- orthorhombic ZrO2 (space group Pbca, antipolar), in-plane cell vectors of the polar phase's (011) plane scaled by -3% biaxial strain, own orientation of lowest energy: r²SCAN (remark: not checked against measurements) energy difference from the polar Pca2_1 film, E − E_film(Pca2_1) -15.7 meV per formula unit
- Lu-doped orthorhombic Pbcn HfO2 with 6.25% of cation sites doped and charge-compensating O vacancies on 1.56% of O sites, εxx = εyy = -2% referred to the polar phase's (001) plane, this phase's own lowest-energy orientation, one SQS realization, Hf30Lu2O63: r2SCAN+rVV10 (remark: not checked against measurements) energy difference from the polar Pca2_1 film, E − E_film(Pca2_1) 53.2 meV per formula unit
- polar orthorhombic (Pca21) ZrO2 with Sn on 6.25% of the cation sites, clamped to the polar phase's (001) plane at -2% biaxial strain, in its own lowest orientation, one quasi-random Zr30Sn2O64 cell: HSE06 on r2SCAN+rVV10 geometries (remark: not checked against measurements) energy difference from the polar Pca2_1 film, E − E_film(Pca2_1) -19.6 meV per formula unit